Calculated properties

With MACE-MPA-0 (machine-learned potential), we obtain for TaNbAl6 (Cmmm) (-0.75% biaxial strain in the (010) plane) a volume of 15.1 A^3/atom.
Calculations on TeMoO$_6$ (P2$_1$/m) (keeping the WMoO$_6$ lattice) with rVV10 yield an avg. NN distance r$_{NN}$ of 1.842 Å and an average distance from the Te site to its 5 nearest neighbors of 1.965 Å.